First-principles data

r2SCAN+SOC run on orthorhombic Cu2Ti4SbP5 (Fmm2, orthorhombic) finished: calculated band gap Eg = 0.00 eV